Simulation summary

formula & symmetry & case & functional & remark & result \\
\hline
NbReSi$_{4}$(1 0 0) & C2/m & 7.9 Å thick layer & PBE & - & work function 4.81 eV \\
ordered LiCl$_{0.6}$Br$_{0.4}$(11$\bar{2}$0) & R$\bar{3}$m & 3.6 Å thick layer & LDA & - & ionization potential (IP) 6.82 eV \\
Hf$_{2}$ZrTiTe$_{8}$ & P2/m & - & PBE+D3(BJ) & - & energy of mixing ΔE$_{mix}$ (reference states: Hf$_{3}$TiTe$_{8}$ and Zr$_{3}$TiTe$_{8}$, both in space group P2/m) -0.332 meV/atom \\
beta-beryllium monoxide(0 0 1) & - & 4.0 Å thick layer & PBE+D3 & - & ionization potential (IP) 6.68 eV \\
FeSi-type OsSi & P213 & (001) surface, 4.7 Å film & PBEsol & - & surface formation energy 2.75 J/m^2 \\
LiOH & - & neutral H vacancy in a sheet, 24-atom cell & HSE06@PBE & doubtful & calculated max. energy gap near E$_{F}$ 3.491 eV \\
CoCuAl$_{2}$(1 1 0) & Cmme & 8.5 Å thick layer & MACE-MPA-0 (machine-learned potential) & - & surface formation energy 1.46 J/m^2 \\
HfSSe & P3m1 & sheet, 1 layer & vdW-DF-cx & doubtful & ionization potential (IP) 5.67 eV \\